First-principles data

AlTaO4 (aluminum tantalate) [No. 12], (100) facet, 17.4 Å film
functional: r2SCAN
mean NN distance: 1.861 angstrom
film thickness measured between the outermost atomic centers: 15.98 angstrom
minimum distance between any two atoms: 1.790 angstrom

(11-20) Pb1 Tl1 surface [No. 166], 10.3 Å film
functional: AM05
electronic DOS in a window of about ±0.2 eV centered on the Fermi energy: 0.407 states/eV per atom

(111) Cu3Au-type Pt3Zn surface, 8.9 Å film
functional: PBE
electronic DOS in a window of about ±0.2 eV centered on the Fermi energy: 0.950 states/eV per atom

(100) Al4 Ba1 surface [No. 139], 4.6 Å film
functional: PBEsol
remark: doubtful
electronic DOS in a window of about ±0.2 eV centered on the Fermi energy: 0.694 states/eV per atom

InBTeF4 [F-43m], (110) surface, 5.4 Å film
functional: PBE
remark: doubtful: the cells may differ in a second way, such as a distortion that only some of them made, so their differences needn't come from the stated change
mean NN distance: 1.769 angstrom
film thickness measured between the outermost atomic centers: 7.947 angstrom
minimum distance between any two atoms: 1.349 angstrom

(11-20) ordered In0.5Al0.5As0.5Sb0.5 surface [No. 156], 8.5 Å film
functional: LDA
mean NN distance: 2.535 angstrom
film thickness measured between the outermost atomic centers: 7.538 angstrom
minimum distance between any two atoms: 2.416 angstrom

Y3Ti3Al2C2 [Cmm2], In substituting for Al (12-fold site), 1 in 6
functional: PBE
a: 6.426 angstrom
b-axis lattice constant: 6.427 angstrom
unit-cell parameter c: 9.141 angstrom
avg. dopant–NN distance (12 neighbors): 3.195 angstrom
volume change per atom: 0.544 %

ordered Hf0.8Ti0.2N [No. 139], Hf-site Zr (Zr_Hf) (site 2 of 2), 1 in 20
functional: PBEsol
remark: doubtful
ΔE_sub: -0.05 eV